Computed values

## monoclinic ordered CuGaSe0.5S1.5 (space group C2, No. 5), temperature: 300, mass of: Ga, mass: 27.0
Boltzmann equation in r2SCAN, with Ga's mass set to 27 results
off-diagonal share of the phonon thermal conductivity at 300 K from r2SCAN Boltzmann transport with one atomic species assigned a different mass: 1.79 %
four-phonon scattering fraction for heat-carrying modes at 300 K from the Boltzmann transport equation with r2SCAN and an altered atomic mass for one element: 10.9 %
Λ50 at 300 K (phonon BTE, r2SCAN, mass of one element changed): 214.7 nm
κL along a at 300 K (BTE, r2SCAN, one element's mass modified): 7.31 W/(m·K)
b-axis lattice thermal conductivity at 300 K (BTE, r2SCAN) with the atomic mass of one element changed: 6.05 W/(m·K)
phonon thermal conductivity in the c direction at 300 K from the BTE with r2SCAN force constants and one element assigned a different mass: 7.60 W/(m·K)

## orthorhombic Ac3InS6 (space group Cmc21, No. 36), temperature: 300, mass of: Ac, mass: 88.9
Boltzmann equation in r2SCAN+rVV10, with Ac's mass set to 88.9 results
off-diagonal share of the phonon thermal conductivity at 300 K from r2SCAN Boltzmann transport with one atomic species assigned a different mass: 5.81 %
four-phonon scattering fraction for heat-carrying modes at 300 K from the Boltzmann transport equation with r2SCAN and an altered atomic mass for one element: 4.8 %
Λ50 at 300 K (phonon BTE, r2SCAN, mass of one element changed): 74.3 nm
κL along a at 300 K (BTE, r2SCAN, one element's mass modified): 3.24 W/(m·K)
b-axis lattice thermal conductivity at 300 K (BTE, r2SCAN) with the atomic mass of one element changed: 2.98 W/(m·K)
phonon thermal conductivity in the c direction at 300 K from the BTE with r2SCAN force constants and one element assigned a different mass: 3.97 W/(m·K)

## orthorhombic CdSnAsP (space group I212121, No. 24), temperature: 300, mass of: Sn, mass: 72.6
Boltzmann equation in r2SCAN, with Sn's mass set to 72.6 results
off-diagonal share of the phonon thermal conductivity at 300 K from r2SCAN Boltzmann transport with one atomic species assigned a different mass: 0.71 %
four-phonon scattering fraction for heat-carrying modes at 300 K from the Boltzmann transport equation with r2SCAN and an altered atomic mass for one element: 13.0 %
Λ50 at 300 K (phonon BTE, r2SCAN, mass of one element changed): 259.8 nm
κL along a at 300 K (BTE, r2SCAN, one element's mass modified): 8.24 W/(m·K)
b-axis lattice thermal conductivity at 300 K (BTE, r2SCAN) with the atomic mass of one element changed: 8.43 W/(m·K)
phonon thermal conductivity in the c direction at 300 K from the BTE with r2SCAN force constants and one element assigned a different mass: 8.05 W/(m·K)

## tetragonal BeCdSi2As4 (space group I-4, No. 82), temperature: 300, mass of: Cd, mass: 65.4
Boltzmann equation in r2SCAN, with Cd's mass set to 65.4 results
off-diagonal share of the phonon thermal conductivity at 300 K from r2SCAN Boltzmann transport with one atomic species assigned a different mass: 0.00 %
four-phonon scattering fraction for heat-carrying modes at 300 K from the Boltzmann transport equation with r2SCAN and an altered atomic mass for one element: 10.0 %
Λ50 at 300 K (phonon BTE, r2SCAN, mass of one element changed): 249.6 nm
κL along a at 300 K (BTE, r2SCAN, one element's mass modified): 23.03 W/(m·K)
b-axis lattice thermal conductivity at 300 K (BTE, r2SCAN) with the atomic mass of one element changed: 23.03 W/(m·K)
phonon thermal conductivity in the c direction at 300 K from the BTE with r2SCAN force constants and one element assigned a different mass: 19.31 W/(m·K)

## orthorhombic Mg2InPN4 (space group Pmn21, No. 31), temperature: 300, mass of: Mg, mass: 65.4
Boltzmann equation in r2SCAN, with Mg's mass set to 65.4 results
off-diagonal share of the phonon thermal conductivity at 300 K from r2SCAN Boltzmann transport with one atomic species assigned a different mass: 0.50 %
four-phonon scattering fraction for heat-carrying modes at 300 K from the Boltzmann transport equation with r2SCAN and an altered atomic mass for one element: 2.9 %
Λ50 at 300 K (phonon BTE, r2SCAN, mass of one element changed): 435.6 nm
κL along a at 300 K (BTE, r2SCAN, one element's mass modified): 33.13 W/(m·K)
b-axis lattice thermal conductivity at 300 K (BTE, r2SCAN) with the atomic mass of one element changed: 27.27 W/(m·K)
phonon thermal conductivity in the c direction at 300 K from the BTE with r2SCAN force constants and one element assigned a different mass: 35.43 W/(m·K)

## Ca2ZnTe2S (space group Cmc21), temperature: 300, mass of: Te, mass: 57.4
Boltzmann equation in r2SCAN, with Te's mass set to 57.4 results
off-diagonal share of the phonon thermal conductivity at 300 K from r2SCAN Boltzmann transport with one atomic species assigned a different mass: 8.04 %
four-phonon scattering fraction for heat-carrying modes at 300 K from the Boltzmann transport equation with r2SCAN and an altered atomic mass for one element: 9.3 %
Λ50 at 300 K (phonon BTE, r2SCAN, mass of one element changed): 35.2 nm
κL along a at 300 K (BTE, r2SCAN, one element's mass modified): 2.43 W/(m·K)
b-axis lattice thermal conductivity at 300 K (BTE, r2SCAN) with the atomic mass of one element changed: 2.59 W/(m·K)
phonon thermal conductivity in the c direction at 300 K from the BTE with r2SCAN force constants and one element assigned a different mass: 3.70 W/(m·K)

## BiScO3 (space group C2/c), temperature: 300, mass of: Bi, mass: 138.9
Boltzmann equation in r2SCAN, with Bi's mass set to 138.9 results
off-diagonal share of the phonon thermal conductivity at 300 K from r2SCAN Boltzmann transport with one atomic species assigned a different mass: 19.68 %
four-phonon scattering fraction for heat-carrying modes at 300 K from the Boltzmann transport equation with r2SCAN and an altered atomic mass for one element: 18.8 %
Λ50 at 300 K (phonon BTE, r2SCAN, mass of one element changed): 11.8 nm
κL along a at 300 K (BTE, r2SCAN, one element's mass modified): 2.77 W/(m·K)
b-axis lattice thermal conductivity at 300 K (BTE, r2SCAN) with the atomic mass of one element changed: 2.41 W/(m·K)
phonon thermal conductivity in the c direction at 300 K from the BTE with r2SCAN force constants and one element assigned a different mass: 2.38 W/(m·K)

## Cu2CdGeSe3S (space group Cm), temperature: 300, mass of: Cd, mass: 65.4
Boltzmann equation in r2SCAN, with Cd's mass set to 65.4 results
off-diagonal share of the phonon thermal conductivity at 300 K from r2SCAN Boltzmann transport with one atomic species assigned a different mass: 2.79 %
four-phonon scattering fraction for heat-carrying modes at 300 K from the Boltzmann transport equation with r2SCAN and an altered atomic mass for one element: 14.3 %
Λ50 at 300 K (phonon BTE, r2SCAN, mass of one element changed): 150.6 nm
κL along a at 300 K (BTE, r2SCAN, one element's mass modified): 4.34 W/(m·K)
b-axis lattice thermal conductivity at 300 K (BTE, r2SCAN) with the atomic mass of one element changed: 4.05 W/(m·K)
phonon thermal conductivity in the c direction at 300 K from the BTE with r2SCAN force constants and one element assigned a different mass: 4.00 W/(m·K)